Calculated properties

At the WC level, CoGdNi4 in Cmmm, No. 65 (under uniaxial strain of +0.5% in the [100] direction) shows a magnetic moment of 1.61 μB per atom.
At the mBJ level, ZrTi3O8 in Cmmm shows a theoretical band gap of 2.75 eV.
At the HSE06@PBE level, elpasolite Cl6Cs2LaLi in Fm-3m, No. 225 (remark: doubtful: the result may have an error that comes from the set-up or the analysis) shows a theoretical band gap of 8.27 eV.
At the MACE-MPA-0 (machine-learned potential) level, Cd3Hg3Be5ZnS12 in P31m (-3% biaxial strain in the (0001) plane) shows a volume of 19.7 Å³ per atom.